## gaseous Bi(NH2)3⁺, doublet, cation of: triamidobismuth
ωB97X-D3(BJ) results
shortest center-to-ligand Bi-N distance: 2.049 Å
longest center-to-ligand Bi–N distance: 2.220 Å
smallest ∠(N–Bi–N): 72 degrees
widest angle at bismuth between two Bi–N bonds: 94 degrees